Simulation summary

With r2SCAN meta-GGA, we obtain for orthorhombic BaCu2CrS4 in I222, #23 (remark: has imaginary modes; may be too low, without LO-TO splitting) a highest phonon frequency ω_max of 420 cm-1.
With r2SCAN meta-GGA, we obtain for trigonal GaAlN2 in P3m1, #156 a highest phonon frequency ω_max of 836 cm-1, a highest LO phonon frequency at Γ of 836 cm-1, an average phonon frequency of 475 cm-1, a Debye temperature θD from the average phonon frequency of 911 K, a width of the widest forbidden frequency range between phonon bands of 41 cm-1 and a ZPE of 88.3 meV per atom.